[r²SCAN] YCoAl₄ (Pmma, No. 51): CIE L* = 78, a* = 4, b* coordinate in CIELAB colour space = 0.00, metric chroma C*ab = 4
[r²SCAN] ordered Ba₀.₅Sr₀.₅Pt₅ (Pmmm, No. 47): CIE L* = 84, a* = -2, b* coordinate in CIELAB colour space = 1, metric chroma C*ab = 2
[r²SCAN] CaAu6Zn6 (P6/mmm): CIE L* = 89, a* = 1, b* coordinate in CIELAB colour space = 3, metric chroma C*ab = 3
[r²SCAN] Nb3MoRu2 (Cmmm): CIE L* = 84, a* = -2, b* coordinate in CIELAB colour space = 2, metric chroma C*ab = 3
[r²SCAN] Rb₃LiTl₂F₉ (P3̄m1, No. 164): CIE L* = 27, a* = 12, b* coordinate in CIELAB colour space = 17, metric chroma C*ab = 21
[r²SCAN] ScIr₄CuGa₂ (P4/mmm, No. 123): CIE L* = 75, a* = 0.00, b* coordinate in CIELAB colour space = -5, metric chroma C*ab = 5
[r²SCAN] Mg₂NbPd₉ (P4/mmm, No. 123): CIE L* = 84, a* = -2, b* coordinate in CIELAB colour space = 7, metric chroma C*ab = 8
[r²SCAN] NiAl (C2/m, No. 12): CIE L* = 76, a* = 1, b* coordinate in CIELAB colour space = 12, metric chroma C*ab = 12
[r²SCAN] Sc₃Rh₄Ga₂ (P3̄m1, No. 164): CIE L* = 75, a* = 4, b* coordinate in CIELAB colour space = 6, metric chroma C*ab = 7
[r²SCAN] Cu₃As (Pmmn, No. 59): CIE L* = 83, a* = -3, b* coordinate in CIELAB colour space = 3, metric chroma C*ab = 4
[r²SCAN] V₆GeSb (Pm3̄, No. 200): CIE L* = 82, a* = 0.00, b* coordinate in CIELAB colour space = 2, metric chroma C*ab = 2
[r²SCAN] BaGa (Pnma, No. 62): CIE L* = 77, a* = 0.00, b* coordinate in CIELAB colour space = -1, metric chroma C*ab = 1
[r²SCAN] Nd₂Rh₂In (P4/mbm, No. 127): CIE L* = 80, a* = -2, b* coordinate in CIELAB colour space = 4, metric chroma C*ab = 4
[r²SCAN] Na₃Pd₃Cd₂ (P6̄2m, No. 189): CIE L* = 80, a* = 1, b* coordinate in CIELAB colour space = -1, metric chroma C*ab = 1
[r²SCAN] Pt2Cu5Au2 (C2/m): CIE L* = 82, a* = 1, b* coordinate in CIELAB colour space = 6, metric chroma C*ab = 6
[r²SCAN] VRu2Ir6 (C2/m): CIE L* = 89, a* = 0.00, b* coordinate in CIELAB colour space = 1, metric chroma C*ab = 1